1. (1 1 0)-oriented SrZrPt2 surface in P4/mmm, 9.6 Å thick film: HISS theoretical band gap 0.00 eV
2. Al3BNP3 in Cm, (010) surface, 7.0 Å film: HSE12 theoretical band gap 2.20 eV
3. ordered ZnSe0.6Te0.4 in R3m: SCAN+rVV10 theoretical band gap 0.75 eV
4. (1 0 0)-oriented SrSnS2 surface in Pmn21, 6.2 Å thick film: HSE06 hybrid DFT theoretical band gap 0.00 eV
5. In6N3PAs2 in P31m: HSE06 hybrid DFT theoretical band gap 0.00 eV
6. Ti3TaW4 in Cmm2, (010) surface, 9.0 Å film: HISS theoretical band gap 0.00 eV
7. BaSrPbF6 in Imm2: HSE06 hybrid DFT theoretical band gap 6.35 eV
8. FeOs2RuAl8 in Pm: DFT-LDA theoretical band gap 0.00 eV
9. Hf3TaRh2 in P4/mmm: HSE06 hybrid DFT theoretical band gap 0.00 eV
10. NiAs-type NiTe: HISS theoretical band gap 0.00 eV
11. NaMg2InSe4 in I-42m, (100) surface, 15.6 Å film: HISS theoretical band gap 2.39 eV
12. Cs2KMoBr6 in Fm-3m: DD-r2SCANH theoretical band gap 5.12 eV